Computed values

RbSn2BrF4 (Fmm2)
functional: r2SCAN+rVV10
magnetic moment per atom: 0.00 μB/atom

trigonal caesium hexafluorohafnate (Cs₂HfF₆) (P3̄m1, no. 164)
functional: r2SCAN+rVV10
magnetic moment per atom: 0.00 μB/atom

tetragonal AlLi₅Se (P4/mmm, no. 123)
functional: DFT (r2SCAN)
magnetic moment per atom: 0.00 μB/atom

tetragonal BeBr₄Sb (P4̄2c, no. 112)
functional: r2SCAN+rVV10
magnetic moment per atom: 0.00 μB/atom

tetragonal OsZr₃ (P4/mmm, no. 123)
functional: DFT (r2SCAN)
magnetic moment per atom: 0.00 μB/atom

cubic CdNSc₃ (Pm3̄m, no. 221)
functional: DFT (r2SCAN)
magnetic moment per atom: 0.00 μB/atom

monoclinic lithium chlorite (LiClO₂) (C2/m, no. 12)
functional: r2SCAN+rVV10
magnetic moment per atom: 0.00 μB/atom

tetragonal BLa₂P₃Ru₄ (P4mm, no. 99)
functional: DFT (r2SCAN)
magnetic moment per atom: 0.00 μB/atom

In2SbTe (P4/mmm)
functional: DFT (r2SCAN)
magnetic moment per atom: 0.00 μB/atom

cubic Cu₄S₄Ti (P4̄3m, no. 215)
functional: DFT (r2SCAN)
magnetic moment per atom: 0.00 μB/atom

tetragonal H₂IrSc₂ (I4/mmm, no. 139)
functional: DFT (r2SCAN)
magnetic moment per atom: 0.00 μB/atom

orthorhombic CsKP₃ (Fmmm, no. 69)
functional: DFT (r2SCAN)
magnetic moment per atom: 0.00 μB/atom

orthorhombic AsS₂Y₃ (Immm, no. 71)
functional: DFT (PBEsol)
magnetic moment per atom: 0.00 μB/atom

tetragonal sulfur diiodide (SI₂) (P4₂nm, no. 102)
functional: r2SCANh
magnetic moment per atom: 0.00 μB/atom

Na2PtO2 (Immm)
functional: r2SCAN+rVV10
magnetic moment per atom: 0.00 μB/atom

tetragonal Ga₅PtSc (P4/mmm, no. 123)
functional: DFT (r2SCAN)
magnetic moment per atom: 0.00 μB/atom

orthorhombic F₂OPb₂ (Ibam, no. 72)
functional: r2SCAN+rVV10
magnetic moment per atom: 0.00 μB/atom

cubic F₆GaRbSi (F4̄3m, no. 216)
functional: r2SCAN+rVV10
magnetic moment per atom: 0.00 μB/atom

orthorhombic Ca₄N₃Pd (Amm2, no. 38)
functional: r2SCAN+rVV10
magnetic moment per atom: 0.00 μB/atom

Sr2Ag2Te (R-3m)
functional: r2SCAN+rVV10
magnetic moment per atom: 0.00 μB/atom

orthorhombic GePbS₄Sn₂ (Pmc2₁, no. 26)
functional: DFT (r2SCAN)
magnetic moment per atom: 0.00 μB/atom

trigonal AlLaSi₂ (P3̄m1, no. 164)
functional: DFT (r2SCAN)
magnetic moment per atom: 0.00 μB/atom

orthorhombic Bi₂SbZr₃ (Cmcm, no. 63)
functional: r2SCAN+rVV10
magnetic moment per atom: 0.00 μB/atom

orthorhombic Cu₂SiTe₄Zn (Amm2, no. 38)
functional: r2SCAN+rVV10
magnetic moment per atom: 0.00 μB/atom

rhombohedral In₂Sb₂Se₂Te₃ (R3̄m, no. 166)
functional: r2SCAN+rVV10
magnetic moment per atom: 0.00 μB/atom

trigonal Al₂CoLi₃ (P3̄m1, no. 164)
functional: DFT (PBE)
magnetic moment per atom: 0.00 μB/atom

tetragonal Be₂KSb₂ (I4/mmm, no. 139)
functional: r2SCAN+rVV10
magnetic moment per atom: 0.00 μB/atom

Hg2AuNbF6 (P312)
functional: vdW-DF3-opt2
magnetic moment per atom: 0.00 μB/atom

Rb2NaH2(BH4) (P3m1)
functional: r2SCAN+rVV10
magnetic moment per atom: 0.00 μB/atom

monoclinic BaP₂PbS₆ (Pc, no. 7)
functional: DFT (r2SCAN)
magnetic moment per atom: 0.00 μB/atom

CsRbCl2 (Fm-3m)
functional: r2SCAN+rVV10
magnetic moment per atom: 0.00 μB/atom

hexagonal Br₂Cu₂La₂Na (P6̄m2, no. 187)
functional: DFT (r2SCAN)
magnetic moment per atom: 0.00 μB/atom